DFT results

Q: What does r²SCAN give for CsIrF6 (R-3, No. 148)?
A: The site-averaged Ir spin moment (incl. induced contributions) is 2 μ_B.

Q: What does r²SCAN give for Na2RuOsO6 (P21/c, No. 14)?
A: The site-averaged Ru spin moment (incl. induced contributions) is 2.02 μ_B and the site-averaged Os spin moment (incl. induced contributions) is 2.02 μ_B.

Task: estimate the r2SCAN+U+rVV10 result for RbMgCrCl6 (P312, No. 149).
Answer: site-averaged Cr spin moment (incl. induced contributions) 3 μ_B

Task: estimate the r²SCAN result for Sr2NiNbO6 (I4/m, No. 87).
Answer: site-averaged Ni spin moment (incl. induced contributions) 1 μ_B

Task: estimate the r2SCAN+U result for Ca2ZrWO6 (P21/c, No. 14).
Answer: site-averaged W spin moment (incl. induced contributions) 2 μ_B

Q: What does r²SCAN give for CaMg2MnS4 (I4/mmm, No. 139)?
A: The site-averaged Mn spin moment (incl. induced contributions) is 4.91 μ_B.

Task: estimate the r2SCAN+U result for Mn(SO4)F (C2/c).
Answer: site-averaged Mn spin moment (incl. induced contributions) 4 μ_B

Q: What does r²SCAN give for SrVRh2 (P4/mmm, No. 123)?
A: The site-averaged V spin moment (incl. induced contributions) is 0.73 μ_B.